| formula | theory | remark | result |
|---|---|---|---|
| film of CuCl(100) on AlGa<sub>3</sub>N<sub>4</sub>(010) [wurtzite (11-20)] | r2SCAN+rVV10 | - | work of separation per unit area 1.40 J/m2; minimum interfacial distance 1.88 Å; interface dipole 0.08 eV |
| CdZnTe<sub>2</sub>(110)/Zr<sub>2</sub>Pd interface | r²SCAN | - | γ<sub>int</sub> 0.26 J/m2 |
| interface between Cd(0001) and Li<sub>3</sub>PO<sub>4</sub>(010) | r2SCAN+rVV10 | this method failed a lab check: a work of adhesion's change between two substrates | interface separation energy 0.39 J/m2; metal–substrate work of adhesion W<sub>a</sub> (not exceeding 2σ_metal) 0.39 J/m2; wetting angle θ 98 deg |
| MoSe<sub>2</sub>(0001)/AlInP<sub>2</sub>(112) [zincblende (110)] | r2SCAN+rVV10 with HSE06 band edges | - | valence band step from AlInP<sub>2</sub> to MoSe<sub>2</sub> 0.48 eV; conduction band step from AlInP<sub>2</sub> to MoSe<sub>2</sub> -0.31 eV |
| film of δ-NbN(100) on MgB<sub>7</sub>(010) | r2SCAN+rVV10 | - | minimum interfacial distance 1.98 Å; interface dipole -0.69 eV |
| Ge(110)/Hf<sub>2</sub>Si interface | r²SCAN | - | γ<sub>int</sub> 0.63 J/m2 |
| P63/mmc Ti(10-10) on I4122 CdAs2(110) | r2SCAN+rVV10 with HSE06 band edges | this method failed a lab check: a barrier's change between two metals on one substrate | Schottky barrier to the conduction band 0.25 eV; Schottky barrier to the valence band 0.66 eV |
| amorphous Zr0.6Dy0.4O1.54N0.17 on Ge | r2SCAN with hybrid band edges | a learned potential made the glass; this method failed its lab check; 4f levels left out | conduction band step from Ge to Zr<sub>0.6</sub>Dy<sub>0.4</sub>O<sub>1.54</sub>N<sub>0.17</sub> 2.096 eV; valence band step from Zr<sub>0.6</sub>Dy<sub>0.4</sub>O<sub>1.54</sub>N<sub>0.17</sub> to Ge 1.983 eV |
| InAlAs<sub>2</sub>(001)/MgCu<sub>2</sub> interface | r2SCAN with HSE06 band edges | this method failed its lab check | Schottky barrier to the conduction band 0.29 eV; Schottky barrier to the valence band 1.07 eV |
| Ga<sub>2</sub>AsSb(001)/PtSi interface | r2SCAN with HSE06 band edges | this method failed a lab check: a barrier's change between two contacts on one III–V crystal; this method failed a lab check: a barrier's change between two nitrides or other such compounds on Si or Ge | Schottky barrier to the conduction band 0.17 eV; Schottky barrier to the valence band 0.24 eV |
| YbSi<sub>2</sub>(11-20)/InSe(0001) (P-6m2) interface | r2SCAN+rVV10 with HSE06 band edges | this method failed a lab check: a barrier's change between two metals on one substrate | Schottky barrier to the conduction band -0.31 eV; Schottky barrier to the valence band 1.41 eV |
| P63/mmc Co(10-10) on Pnma YCuS2(100) | r2SCAN+rVV10 with HSE06 band edges | this method failed a lab check: a barrier's change between two metals on one substrate | Schottky barrier to the conduction band 1.03 eV; Schottky barrier to the valence band 1.62 eV |
| Cd on GaP(001) | r2SCAN with HSE06 band edges | this method failed a lab check: a barrier's change between two contacts on one III–V crystal; this method failed a lab check: a barrier's change between two nitrides or other such compounds on Si or Ge | Schottky barrier to the conduction band 1.49 eV; Schottky barrier to the valence band 0.74 eV |
| V on amorphous ZrO2 | r²SCAN | a learned potential made the glass; this method failed a lab check: effective work function on HfO₂ | effective gate work function φ<sub>m</sub>,eff 3.877 eV |
| ZnO(0001)/Os interface | r2SCAN with HSE06 band edges | this method failed its lab check | Schottky barrier to the conduction band 0.91 eV; Schottky barrier to the valence band 1.59 eV |
| film of Ni<sub>5</sub>Ge<sub>3</sub>(100) on ZrRu(100) | r2SCAN+rVV10 | - | work of separation per unit area 4.43 J/m2; minimum interfacial distance 2.53 Å; interfacial contact potential 0.63 eV |